Calculated properties

[r²SCAN] Hf2IrAl3 in P21/m, (101) surface: surface energy per unit area = 1.73 J/m^2
[r²SCAN] ZnHf2Zr3Ta2O16 in P21, (221) surface plane: surface energy per unit area = 1.21 J/m^2
[r²SCAN] CdZnSb3As in P41, (110) surface plane: surface energy per unit area = 0.48 J/m^2
[r²SCAN] Y3AlB in Pm-3m, (210) surface: surface energy per unit area = 1.18 J/m^2
[r²SCAN] CdS in R3m, (11-23) surface plane: surface energy per unit area = 0.57 J/m^2
[GGA-PBEsol] ReRuAl in P4mm, (101) surface plane: surface energy per unit area = 3.02 J/m^2
[r²SCAN+rVV10] Be3TeSe2 in Cmc21, (310) surface plane: surface energy per unit area = 0.59 J/m^2
[r²SCAN+rVV10] CsAgCdTe2 in Pnma, (010) surface: surface energy per unit area = 0.38 J/m^2
[r²SCAN+rVV10] Na2MgSiS4 in C2/c, (11-1) surface plane: surface energy per unit area = 0.47 J/m^2
[r²SCAN+rVV10] Ba4InO in Cmcm, (130) surface plane (remark: perhaps lowered by a distortion): surface energy per unit area = 0.49 J/m^2
[r²SCAN] TiAl3 in I4/mmm, (001) surface plane: surface energy per unit area = 1.76 J/m^2
[r²SCAN] SrWO2N in Pmma, (001) surface plane: surface energy per unit area = 3.67 J/m^2
[r²SCAN] BaSr7Ga4Nb4O24 in P-43m, (110) surface: surface energy per unit area = 1.38 J/m^2
[r²SCAN] Y3HfInAlSi4 in Pm, (100) surface plane: surface energy per unit area = 1.04 J/m^2
[r²SCAN] CsFe2Te2 in Cmmm, (112) surface plane (remark: perhaps lowered by a distortion): surface energy per unit area = 0.40 J/m^2
[r²SCAN+rVV10] SbTe3 in R-3m, (0001) surface plane: surface energy per unit area = 0.18 J/m^2